Within r2SCAN on HSE06 geometries, interstitial Mg in diamond cubic Si (space group Fd-3m) (charge +1, spin 1/2, about Td symmetry, nucleus: Si with 4 Si at 2.34 to 2.44 Å and 1 Mg at 2.50 Å, 2.5 Å from the atom with the most spin, mean of 4 alike) (remark: probably depends on the cell's size; sensitive to the k-mesh; the isotropic part lacks core polarization) is found to have an isotropic ²⁹Si hyperfine coupling a of -27.6 MHz and an axial ²⁹Si hyperfine coupling b (A∥ = a + 2b) of 0.44 MHz.

Vanadium incorporated on the Si sublattice in 3C-SiC (3C polytype, charge -1, spin 1, about Td symmetry, nucleus: Si with 4 C at 1.89 Å, 5.34 Å from the atom with the most spin, mean of 12 alike) was studied in PBEsol on HSE06 geometries (remark: not a gapped ground state in this method; the isotropic part lacks core polarization), where its isotropic ²⁹Si hyperfine coupling a equals -0.42 MHz and its axial ²⁹Si hyperfine coupling b (A∥ = a + 2b) equals -0.06 MHz.